Simulation summary

formula	symmetry	theory	Bader partial charge averaged over Rb sites [e]	Bader partial charge averaged over Ac sites [e]	Bader partial charge averaged over Hf sites [e]	Bader partial charge averaged over O sites [e]
Rb3Ac3HfO8	R-3m	DFT-r2SCAN	0.83	2.19	2.64	-1.46